According to PBEsol, Ge$_3$Si$_3$N$_8$ (space group C2) (-4.5% uniaxial strain along [001], other dimensions held) (remark: doubtful) has a hole conductivity effective mass (directional harmonic mean) of 1.277 m0 and a strain-induced change in total energy of 23.16 meV/atom.
According to PBE+U, KScZr2O6 (space group I-42m) has a hole conductivity effective mass (directional harmonic mean) of 1.270 m0.
According to PBEsol, AlBN2 (space group P-4m2) (+1% biaxial strain in the (100) plane) (remark: doubtful) has a hole conductivity effective mass (directional harmonic mean) of 0.714 m0.
At the PBEsol level, Hf$_3$ZrO$_8$ (space group Pmm2) (+0.75% biaxial strain in the (100) plane) (remark: doubtful) shows a hole conductivity effective mass (directional harmonic mean) of 1.181 m0.
At the LDA level, GaSc3N4 (space group P-43m) shows a hole conductivity effective mass (directional harmonic mean) of 2.262 m0.
At the PBE+D3 level, Zn$_8$S$_3$Se$_3$Te$_2$ (space group P3m1) shows a hole conductivity effective mass (directional harmonic mean) of 0.309 m0.
According to PBEsol, HfGeZrTiO$_8$ (space group I$\bar{4}$) (+1.6% biaxial strain in the (001) plane) has a hole conductivity effective mass (directional harmonic mean) of 2.188 m0, a strain-induced change in total energy of 7.438 meV/atom and an average in-plane normal stress (+ tensile, − compressive) of 7.352 GPa.
According to PBE, Li$_2$TaNbO$_6$ (space group R3) has a hole conductivity effective mass (directional harmonic mean) of 1.905 m0.
At the LDA level, α-cristobalite silicon dioxide (+3% biaxial strain in the (110) plane) shows a hole conductivity effective mass (directional harmonic mean) of 1.720 m0.
According to PBE+D3(BJ), Ga$_8$TeSe$_7$ (space group P3m1) (-1.6% biaxial strain in the (0001) plane) has a hole conductivity effective mass (directional harmonic mean) of 0.266 m0, a strain-induced change in total energy of 4.723 meV/atom and an average in-plane normal stress (+ tensile, − compressive) of -1.821 GPa.
According to LDA, Zn$_6$S$_3$SeTe$_2$ (space group P3m1) (remark: doubtful: the gap is so narrow that the bands may be inverted) has a hole conductivity effective mass (directional harmonic mean) of 0.265 m0.
According to r²SCAN+D3(BJ), Li$_2$TeO$_4$ (lithium tellurate) (space group Cmcm) (remark: doubtful) has a hole conductivity effective mass (directional harmonic mean) of 2.492 m0.
According to GLLB-SC, Ca$_6$N$_2$PSb (space group P4/mmm) has a hole conductivity effective mass (directional harmonic mean) of 0.293 m0.
According to r²SCAN, a sheet of Bi$_2$S$_3$ (bismuth trisulfide) (+1% biaxial strain in its plane) has a hole conductivity effective mass (directional harmonic mean) of 1.526 m0, a strain-induced change in total energy of 0.884 meV/atom and an average in-plane stress (tensile positive) of 0.355 N/m.
According to LDA, InGa3P4 (space group Cm) (+2.4% biaxial strain in the (100) plane) has a hole conductivity effective mass (directional harmonic mean) of 0.208 m0.
According to optB88-vdW, LiLu4AlS8 (space group F-43m) has a hole conductivity effective mass (directional harmonic mean) of 0.554 m0.
At the optB88-vdW level, YScAl$_2$N$_4$ (space group P2/m) shows a hole conductivity effective mass (directional harmonic mean) of 0.471 m0.
At the vdW-DF-cx level, Sn$_2$Ge$_2$SSe$_3$ (space group Pm) shows a hole conductivity effective mass (directional harmonic mean) of 0.455 m0.
At the r²SCAN level, LiLaV$_2$O$_7$ (space group I$\bar{4}$m2) (+1% uniaxial strain along [110]) (remark: doubtful) shows a hole conductivity effective mass (directional harmonic mean) of 1.304 m0.
According to LDA, KLiTa$_2$O$_6$ (space group R3) (remark: doubtful) has a hole conductivity effective mass (directional harmonic mean) of 1.943 m0.
At the PBE level, SnPtS$_4$ (space group Imma) (+1.5% shear strain between [100] and [010]) shows a hole conductivity effective mass (directional harmonic mean) of 0.679 m0.
According to PBE, rhombohedral yttrium oxyfluoride (space group R$\bar{3}$m) (+2.4% biaxial strain in the (0001) plane) has a hole conductivity effective mass (directional harmonic mean) of 2.463 m0.
According to PW91, PbGeSSe (space group Pmc2$_1$) (-0.5% biaxial strain in the (010) plane) has a hole conductivity effective mass (directional harmonic mean) of 0.498 m0.
According to PBE, In$_2$GaAlN$_4$ (space group P3m1) (+1% biaxial strain in the (0001) plane) has a hole conductivity effective mass (directional harmonic mean) of 0.298 m0.
According to LDA, Hg$_2$ZnTe$_3$ (space group C2) (+2% biaxial strain in the (001) plane, other dimensions held) (remark: doubtful) has a hole conductivity effective mass (directional harmonic mean) of 0.536 m0.
At the PBE+D3(BJ) level, Zr$_2$S$_3$Se (space group P$\bar{3}$m1) shows a hole conductivity effective mass (directional harmonic mean) of 0.291 m0.
At the PBEsol level, Sr$_2$AlNbO$_6$ (strontium aluminum niobate) (space group P4/mmm) (-3% biaxial strain in the (100) plane) (remark: doubtful) shows a hole conductivity effective mass (directional harmonic mean) of 1.221 m0.
At the rSCAN level, SnSi5 (space group P3m1) (remark: doubtful: the gap is so narrow that the bands may be inverted) shows a hole conductivity effective mass (directional harmonic mean) of 0.193 m0.
At the rSCAN level, TiSi$_6$C$_7$ (space group R3m) (-1.5% uniaxial strain along [0001]) shows a hole conductivity effective mass (directional harmonic mean) of 2.612 m0.
According to SCAN, Cs$_2$PtC$_2$ (space group P$\bar{3}$m1) (+3% uniaxial strain along [0001]) (remark: doubtful) has a hole conductivity effective mass (directional harmonic mean) of 0.453 m0.
At the PBE level, GaAl$_2$N$_3$ (space group P6$_3$mc) (+3.6% shear strain between [1-100] and [0001]) shows a hole conductivity effective mass (directional harmonic mean) of 0.786 m0, a strain-induced change in total energy of 4.505 meV/atom and a shearing stress (τ) of 3.629 GPa.
At the PW91 level, Ge$_2$CO$_6$ (space group C222) (remark: doubtful) shows a hole conductivity effective mass (directional harmonic mean) of 3.322 m0.